## Sn₂S₃Te (P3m1, No. 156), neutral Te-on-Sn antisite (next to 3 S and 3 Te), 24-atom simulation cell
r2SCAN+D3(BJ) results
remark: doubtful
density of states N(E) averaged over approximately EF ± 0.4 eV: 0.171 states/eV per atom

## A15 V₃Si (Pm-3n, No. 223)
DFT-PBE results
remark: doubtful
density of states N(E) averaged over approximately EF ± 0.4 eV: 1.165 states/eV per atom

## NiCr₃Sb₄ (P-3m1, No. 164), As at the Sb position (next to 6 Cr), 6.25% As doping
DFT (LDA) results
density of states N(E) averaged over approximately EF ± 0.4 eV: 0.711 states/eV per atom
DOS spin polarization near EF: -0.20 %
net spin magnetisation per cell: 31.72 μB
maximum site-projected spin moment: 2.854 μB

## MgCaLi₄Si₂ (R3m, No. 160), neutral vacancy on the Mg sublattice, 32-atom simulation cell
DFT-PBEsol results
density of states N(E) averaged over approximately EF ± 0.4 eV: 0.268 states/eV per atom

## ScTaGe4 (F222)
DFT-PBE results
density of states N(E) averaged over approximately EF ± 0.4 eV: 0.367 states/eV per atom

## Os₂ThB₂ (Fddd, No. 70)
r2SCAN+D3(BJ)-ATM results
density of states N(E) averaged over approximately EF ± 0.4 eV: 0.307 states/eV per atom

## TiSn2NbS8 (P3m1), As substituting for S (site 2 of 8), 12.5% As
optB88-vdW results
density of states N(E) averaged over approximately EF ± 0.4 eV: 0.345 states/eV per atom

## Mo₂TaTi (Fm-3m, No. 225), Hf at the Ti position, 1 out of 8
DFT-PBEsol results
density of states N(E) averaged over approximately EF ± 0.4 eV: 1.076 states/eV per atom